Simulation summary

We ran r2SCAN on Y3Rh4Zn (P4/mmm) and found that its dip position in the reflection spectrum is 410 nm and its R_min at the reflectivity dip is 35 %.

We ran r2SCAN on La2Sb2O7 (P1, #1) and found that its hole effective mass at 6 degrees from the direction perpendicular to the bc plane is 1.2 m0, its effective hole mass 11° away from the [011] direction is 2.7 m0 and its effective hole mass 10° away from the [01−1] direction is 11 m0.